Calculated properties

When the elementary step SiHCl3* → SiHCl2* + Cl* on the F-precovered (5.1 per nm²) Si-terminated IrSi(011) surface, axes b < a < c (surface cell area 1.57 nm²) is calculated with harmonic transition-state theory on optB88-vdW//rev-vdW-DF2 (remark: the same calculation in rev-vdW-DF2 missed its lab check on clean surfaces' barriers; the saddle has no imaginary mode on a rigid slab; the saddle is mainly another motion than the bond's breaking), the log10 of the forward rate constant in s⁻¹ at 200 °C is 0.0, the log10 of the forward rate constant in s⁻¹ at 300 °C is 2.0, the log10 of the forward rate constant in s⁻¹ at 400 °C is 3.4, the log10 of the reverse rate coefficient in s⁻¹ per surface site at 300 °C, for unit coverages of the reacting species is -1.2 and the base-10 logarithm of the reaction probability per incident gas molecule at 300 °C, if not blocked by the layer is -9.3.
We ran HSE06 ΔSCF on r2SCAN geometries on an O atom (neighbours Zn at 1.88 Å (which has 4 O), Zn at 1.88 Å (4 O), In at 2.03 Å (5 O); 2.48 Å from the defect) at interstitial H (charge -1; as H on metal; nearest metals In at 1.8 Å, In at 2.0 Å, Zn at 2.4 Å, Zn at 2.7 Å and In at 3.2 Å) in amorphous oxide with a metal composition of In:Ga:Zn = 2:1:2 (remark: not checked against measurements; a learned potential made the glass; usually not the lowest form at this charge; without the cell's charged background, about 0.2 eV higher per unit of positive charge) and found that its core-electron binding energy shift ΔCEBE of O 1s from the O mean in the defect-free film is -0.81 eV.
When the reaction NbCp(CO)4(g) + 4 SiH3Cl(g) → NbSi2(s) + 2 SiH2Cl2(g) + 5/3 CH3CCH(g) + 4 CO(g) + 19/6 H2(g) is calculated with r2SCAN+rVV10//rev-vdW-DF2 (remark: this method missed its lab check, putting depositions too far uphill), the electronic reaction energy ΔE_r is 4.18 eV, the reaction free energy ΔG(T = 200 °C, p_i = 1 bar for each gas) is 0.08 eV, the reaction free energy ΔG(T = 300 °C, p_i = 1 bar for each gas) is -0.72 eV and the reaction free energy ΔG(T = 400 °C, p_i = 1 bar for each gas) is -1.50 eV.
We ran r2SCAN+rVV10 on Sb2Te3 (R-3m) (tetradymite structure, in shear on (0001) along [1-100], other stresses relaxed) and found that its G (small strain) is 16.4 GPa.